DFT results

Crystal; Symmetry; System; Functional; Remark; Result
Si₂H₆ on Si-terminated tetragonal MoSi₂(112) with 2.4 (CH₃)₃CN nm⁻² preadsorbed; -; surface cell area 1.65 nm²; r2SCAN+rVV10//rev-vdW-DF2; "the same calculation in rev-vdW-DF2 missed its lab check on clean surfaces; the clean surface's cell may differ in width"; weakening of adsorption relative to the clean surface (positive if weaker) 0.04 eV
amorphous In-Ga oxide (In:Ga = 3:1); -; "O atom (bonded to 4 In; 3.91 Å from the defect) at an O vacancy holding one H (charge +1; as H on metal; the missing O was bonded to 3 In and 1 Ga; nearest metals In at 2.1 Å, Ga at 2.2 Å, In at 2.2 Å, In at 2.5 Å and In at 3.4 Å)"; r2SCAN; "such values missed their lab check; a learned potential made the glass"; "¹⁷O NMR quadrupolar coupling parameter C_Q -1.35 MHz; EFG tensor asymmetry 0.39"
dehydrated a-SiO₂ surface carrying free OH groups (1.4 per nm²) alongside strained, exposed Si atoms; -; "C atom (bonded to 3 H and N; C-N 1.50 Å) of intact adsorbed Hf(NEtMe)4, areal coverage of 0.69 per square nanometer"; r2SCAN ΔSCF on r2SCAN+rVV10 geometries; "not checked against measurements; one small patch, and a learned potential made the glass; the surface is metastable, as it has a lower form; at best metastable, as a reacted form is lower"; "core-level C 1s binding-energy shift relative to C bonded to 3 H and N in gaseous Hf(NEtMe)4, a mean over 4 such atoms 0.83 eV; C 1s ΔEi, initial-state part, relative to C bonded to 3 H and N in gaseous Hf(NEtMe)4, averaged over 4 such atoms 1.54 eV; final-state (screening) contribution to the C 1s core-level shift relative to C bonded to 3 H and N in gaseous Hf(NEtMe)4, a mean over 4 such atoms -0.71 eV"
polar orthorhombic hafnium oxide; Pca2₁; La-on-Hf substitution neighboring a vacant O site, energetically preferred configuration in each charge state; DD-r2SCAN; not checked against measurements; "(0/1−) charge transition level above the VBM 5.11 eV; d(ET − EV)/dp, 0/-1 level 8 meV/GPa; d(EC − ET)/dp, 0/-1 level 3 meV/GPa"
Si(111), with one H on each top Si atom; -; etch step (*Si)GeF3 → *SiF + GeF2(g) (GeF2 leaving), 1.15 nm² cell; transition-state theory on HSE06-D3(BJ)//r2SCAN+rVV10; r2SCAN+rVV10 missed its lab check on barriers; "common logarithm of the barrier-crossing rate coefficient in s⁻¹ at 25 °C -8.3; common logarithm of the barrier-crossing rate coefficient in s⁻¹ at 250 °C 0.9; common logarithm of the barrier-crossing rate coefficient in s⁻¹ at 600 °C 5.8"
gaseous RuHCl2I(CO)2; -; -; r2SCAN-D4//ωB97X-D3(BJ); -; singlet–triplet energy difference (triplet minus singlet) 33.5 kJ mol⁻¹
amorphous In-Ga-Zn oxide (In:Ga:Zn = 1:4:1); -; "Ga atom (neighbours O at 1.78, 1.93 and 2.11 Å; nearest metal Ga at 2.99 Å; 2.85 Å from the defect) with the most spin in its sphere at an O vacancy holding one H (charge 0; as H on metal; the missing O was bonded to 1 In and 2 Ga; nearest metals Ga at 1.7 Å, In at 2.2 Å, Ga at 2.9 Å, Ga at 3.2 Å and Ga at 3.6 Å)"; r2SCAN; "not checked against measurements; a learned potential made the glass; it may ionize in a larger cell; this method's Ga and In couplings were 30 to 70% too small in two measured radicals; the isotropic part lacks core polarization; this form is never the stable one in HSE06"; "A_iso(⁶⁹Ga) 3105 MHz; smallest-magnitude principal value of the ⁶⁹Ga hyperfine tensor 3052 MHz; ⁶⁹Ga hyperfine tensor eigenvalue of second-largest magnitude 3056 MHz; largest-magnitude principal value of the ⁶⁹Ga hyperfine tensor 3208 MHz"
reaction MoO2(acac)2* → MoO(acac)2* + O* on Mo(111); -; acac: acetylacetonate; rev-vdW-DF2; this method puts whole depositions too far uphill; ΔEr (each adsorbed species calculated separately) -0.91 eV
oxygen vacancy with an added hydrogen atom near the interface of monoclinic HfO₂(001) deposited on amorphous SiO₂; -; d = 0.2 Å from interface 1 into m-HfO₂; HSE06; "one site in one model; the defect moves or rebonds away from this site; includes a wider rearrangement of the stack; its depth differs with its charge; not checked against measurements"; "energy released on binding a free H atom, with the defect in charge state +1 both before and after 4.41 eV; energy released on binding a free H atom, with the defect in charge state 0 both before and after 1.87 eV"
the gas-phase oxidative addition Ru(CO)4 + H2S → RuH(SH)(CO)4; -; -; ωB97X-D3(BJ); -; "Hirshfeld partial charge on the Ru atom of the first reactant 0.13 e; S–H bond length (reacting bond, second reactant) 1.34 Å; Mayer bond order of the reacting S-H bond in the second reactant 0.99; q_Hirshfeld(S) in reactant 2 -0.13 e"
(111) surface of palladium carrying 1.0 Cl per nm² on the terrace; -; etch step *PdCl + *Cl → PdCl2(g) (the Pd is an adatom, and takes Cl from the terrace), 1.05 nm² surface cell; transition-state theory on RPBE//r2SCAN+rVV10; "not checked against measurements; a higher saddle may lie on the way; its electronic state is in doubt; the products lie above the transition state"; log10[k(25 °C)/s⁻¹] for crossing the barrier 11.8
uncovered (110) surface of TiO₂ in the rutile structure; -; etch step NF3(g) → 2 F (each on 1 Ti) + NF (on 1 O), with the surface's Ti-O parted (NF3 breaking its N-F bond), 1.15 nm² surface cell; transition-state theory on ωB97M-V//r2SCAN+rVV10; "not checked against measurements; sensitive to the slab's thickness"; "log10 r (r in s⁻¹ per free site) from the gas phase at 1 Torr, 25 °C -9.2; log10 r (r in s⁻¹ per free site) from the gas phase at 1 Torr, 250 °C -4.5; log10 r (r in s⁻¹ per free site) from the gas phase at 1 Torr, 600 °C -1.8; log10 of the rate constant (s⁻¹) from the adsorbed state at 25 °C -5.4; log10 of the rate constant (s⁻¹) from the adsorbed state at 250 °C 2.3; log10 of the rate constant (s⁻¹) from the adsorbed state at 600 °C 6.4"
AlAs; F-43m; in biaxial tension in (100), equal strains in the plane, free along its normal; r2SCAN; -; "out-of-plane strain at 0.8% biaxial strain -0.8 %; out-of-plane strain at 2% biaxial strain -1.9 %; out-of-plane strain at 4% biaxial strain -4.0 %; out-of-plane strain at 6% biaxial strain -6.1 %; out-of-plane strain at 8% biaxial strain -8.4 %; out-of-plane strain at 10% biaxial strain -10.7 %"
the aqueous cleavage of the In-As bond of In(OH)2(H2O)-AsH2 (a cluster model of InAs) by water; -; no further explicit waters, etchant at 1 mol/L, hydrolysis; r2SCAN-D4/SMD//B3LYP-D4; "this method missed its lab check; includes the metal's uptake of water; the metal may hold too few waters"; "ΔG of the reactant complex vs. separated reactants (25 °C) -2.0 kJ mol⁻¹; ΔG_TS1 relative to infinitely separated reactants (transfer of 2 H), 25 °C 96.6 kJ mol⁻¹; free-energy change at 25 °C from the separated reactants to the intermediate with the bond unbroken and no new group besides water on the metal 49.9 kJ mol⁻¹; Gibbs free energy of the product complex relative to the separated reactants at 25 °C 66.4 kJ mol⁻¹"
4H-silicon carbide; P6₃mc; Ge-on-Si substitution neighboring a vacant Si site, both on k sites of Si, spin moment 2 μB in charge state -2 and 1 μB in charge state -3; HISS + one-dimensional multiphonon theory with HSE06 coupling; "the spin is unsure; the pair isn't bound at some charges; from an extrapolated curve; such values missed their lab check badly, and real capture can be far faster"; electron capture cross section by direct multiphonon emission at room temperature for the defect in charge state -2 7.5e-21 cm²
cubic boron arsenide; F4̄3m; interstitial S, in the energetically most favorable arrangement on its migration route; PBEsol; not checked against measurements; relaxation volume of the defect with charge 0 21.5 Å^3